cubic gallium(III) phosphide, (001) in-plane biaxial strain of +2.4%; DFT (PBE); energy relative to the unstrained cell: 9.158 meV/atom; mean in-plane stress, positive in tension: 2.953 GPa
Fe8CuNi3 in P-3m1; EAM (force field); volume: 12 Å³/atom
nickel trialuminide (NiAl3) in R-3m, #166, (0001) in-plane biaxial strain of +1.5%; DFT (PBEsol); lattice constant a: 2.858 Å; lattice constant c: 24.52 Å; density: 4.008 g/cm³; mean distance to the nearest neighbour: 2.537 Å; shortest distance from Al to its first shell of neighbours: 2.442 Å; longest distance from Al to its first shell of neighbours: 2.858 Å [observed: unstrained NiAl3 (Pnma): density 3.957 g/cm³ (X-ray)]
In2SSe in R3m, #160, +1.5% (0001) biaxial strain, out-of-plane dimension fixed; HSE06@PBE (remark: doubtful: the step to a band edge, which was taken from another method's bands, may not hold here); calculated band gap: 0.7 eV
spinel tin(IV) nitride; LAK (remark: doubtful: it includes the strain energy of another functional's geometry); energy relative to the P63/m structure: -82.09 meV/atom
FePTe3, sheet, +4% uniaxial strain in its plane, at right angles to a shortest lattice vector; DFT-LDA; energy relative to the unstrained cell: 11.71 meV/atom; uniaxial stress, positive in tension: 2.386 N/m; density of states within about 0.2 eV of the Fermi level: 0.537 states/eV per atom
GaGe2SbTe5 in P3m1, #156, (0001) in-plane biaxial strain of +1.5%; rev-vdW-DF2; lattice constant a: 4.258 Å; lattice constant c: 16.41 Å; density: 6.281 g/cm³; mean distance to the nearest neighbour: 2.942 Å; shortest distance from Ge to its first shell of neighbours: 2.950 Å; longest distance from Ge to its first shell of neighbours: 3.009 Å
Na2SnCPO7 in P21/m; DFT (PBEsol); mean distance from the P site to its 4 nearest neighbours: 1.555 Å